Simulation summary

Compound & Symmetry & Theory & Spectral reflectance R(λ) at 450 nm [%] & Spectral reflectance R(λ) at 550 nm [%] & Spectral reflectance R(λ) at 633 nm [%] & Spectral reflectance R(λ) at 650 nm [%] \\
\hline
La4ZrN4 & #166 & r²SCAN+rVV10 & 24 & 14 & 33 & 38 \\
Hf4GaAsN2 & P-6m2 & DFT (r2SCAN) & 57 & 51 & 52 & 52 \\
Ti3TaSn2 & #65 & DFT (r2SCAN) & 48 & 53 & 56 & 57 \\
Ag6AuSn & #25 & DFT (r2SCAN) & 68 & 77 & 79 & 80 \\
CoS & #129 & r²SCAN+rVV10 & 43 & 48 & 42 & 41 \\
ordered Zr0.5Ti0.5Rh & #63 & DFT (r2SCAN) & 50 & 47 & 53 & 54 \\
LaYGa2 & #38 & DFT (r2SCAN) & 48 & 50 & 49 & 48 \\
TaFeIr2 & #123 & DFT (r2SCAN) & 58 & 54 & 53 & 53 \\
ZnAlB & #164 & DFT (r2SCAN) & 77 & 73 & 76 & 77 \\
AgZn5Al2 & #55 & DFT (r2SCAN) & 73 & 83 & 91 & 91 \\
CaPtInSn & #36 & DFT (r2SCAN) & 55 & 49 & 50 & 50 \\
Rh3IrIn4 & #123 & DFT (r2SCAN) & 45 & 47 & 49 & 50 \\
Sc5MgRu4 & #123 & DFT (r2SCAN) & 42 & 46 & 45 & 45 \\
La6CoIn2 & #12 & DFT (r2SCAN) & 50 & 54 & 56 & 56 \\
Ga3Bi & #194 & DFT (r2SCAN) & 78 & 79 & 78 & 78 \\
BiPdSe & #156 & DFT (r2SCAN) & 63 & 70 & 65 & 64 \\
Sc2PdPtGa4 & #38 & DFT (r2SCAN) & 50 & 51 & 53 & 53 \\
HfCuIn & Cmcm & DFT (r2SCAN) & 48 & 53 & 53 & 53 \\
CaAu3Al7 & #167 & DFT (r2SCAN) & 60 & 56 & 58 & 57 \\
BaAu2SnSb & #119 & r²SCAN+rVV10 & 41 & 49 & 65 & 66 \\
La3PbC & #221 & DFT (r2SCAN) & 45 & 43 & 42 & 43 \\
Rh2MnIn & P4/mmm & DFT (r2SCAN) & 43 & 52 & 55 & 55 \\
Mg5IrAg4 & P4/mmm & DFT (r2SCAN) & 70 & 70 & 69 & 70 \\
Mg3Ag4Sn2 & C2/m & DFT (r2SCAN) & 67 & 63 & 62 & 62 \\
La2Ni3Si2 & P21/c & DFT (r2SCAN) & 48 & 52 & 53 & 53 \\
Ti2Cu4Zn & #71 & DFT (r2SCAN) & 55 & 61 & 62 & 62 \\
Pt6Cu5In & #10 & DFT (r2SCAN) & 55 & 56 & 60 & 61 \\
PdPtAu & P3m1 & DFT (r2SCAN) & 63 & 68 & 70 & 71 \\
Y3Pt4Al7 & C2/m & DFT (r2SCAN) & 52 & 59 & 61 & 61 \\
YPdAsO & #129 & DFT (r2SCAN) & 33 & 27 & 14 & 13 \\
Sc4C2AsS & #187 & DFT (r2SCAN) & 43 & 40 & 39 & 39 \\
Sr2PtAu2 & #12 & DFT (r2SCAN) & 42 & 41 & 39 & 39 \\